First-principles data

| Compound | Case | Theory | Remark | log10 of the uptake rate ratio of W(110) to Si3N4 at 150 °C | log10 of the uptake rate ratio of W(110) to Si3N4 at 250 °C | log10 of the uptake rate ratio of W(110) to Si3N4 at 350 °C |
|---|---|---|---|---|---|---|
| bare W(110) versus amorphous Si3N4 with 4.3 NH2 and 4.3 NH per nm² | initial uptake of tricarbonyl(cycloheptatriene)molybdenum after the inhibitor aniline (100 Pa; a full layer wherever it stays), p_precursor = 10 Pa | transition-state theory on rev-vdW-DF2//r2SCAN+rVV10 (no better than guessing on published processes) | this method missed its lab check on sticking probabilities; first steps on ideal surfaces, not a film's selectivity; one patch of a glass that a learned potential made; the slab has a lower form; this approach missed its lab check on selectivity; uptake on W(110) may be too high | 15.4 | 13.5 | 11.4 |